{"compound": "Mn₉AgIr₂N₃", "space_group": "P3̄m1", "method": "PBE+rVV10L", "density of states within about 0.4 eV of the Fermi level [states/eV per atom]": 0.951, "spin polarisation near the Fermi level [%]": 25.12, "largest spin moment on one atom [μB]": 2.994}
{"compound": "CoPd", "space_group": "R3̄m", "system": "(112̄0) facet, 4.0-Å-thick slab", "method": "DFT (PBE)", "work function [eV]": 4.61}
{"compound": "K₂AgAs", "space_group": "Cmcm", "system": "cesium on the potassium site, 1 out of 16", "method": "DFT (PBE)", "lattice constant a [Å]": 10.21, "lattice constant b [Å]": 7.985, "lattice constant c [Å]": 6.162, "mean distance from the doped site to its 15 nearest neighbours [Å]": 3.833, "change in volume per atom [%]": 1.710}
{"compound": "InGa₂Al₃P₂N₄", "space_group": "Cm", "method": "DFT (PBE)", "remark": "doubtful: it includes the strain energy of another functional's geometry", "energy of formation [eV per atom]": -0.44}